DFT results

When C14H13IN2O3 (P-1) is calculated with r2SCAN+rVV10, the electrons per atom (filled shells, N 2p) is 2.7, the band centre from the valence band top (filled shells, N 2p) is -5.47 eV, the electrons per atom (filled shells, I 5p) is 4.9 and the band centre from the valence band top (filled shells, I 5p) is -1.91 eV.
When Hf1 Mg1 Ni2 (Fm-3m, cubic) is calculated with DFT-r2SCAN, the absorption of a small sphere in water (400 to 700 nm) is 18 μm²/μm³ and the absorption of a small sphere in water (700 to 1350 nm) is 10 μm²/μm³.
When VCr2Pd9 (P4/mmm) is calculated with DFT-r2SCAN, the shear modulus is 65.2 GPa, the Young's modulus is 173 GPa, the Poisson ratio is 0.33, the density is 10.5 g/cm³, the hydrostatic bulk modulus is 170 GPa and the universal anisotropy index is 1.4.
When spinel magnesium gallate (Fd-3m, cubic) is calculated with DFT-r2SCAN, the gap slope with pressure is 45.4 meV/GPa, the calculated gap slope with log volume is -8.46 eV, the calculated least direct gap slope with log volume is -8.46 eV and the hydrostatic bulk modulus is 186 GPa. In the lab, MgGa2O4 (Fd-3m) shows a bulk modulus of 192 GPa (spinel, derived from measured elastic constants).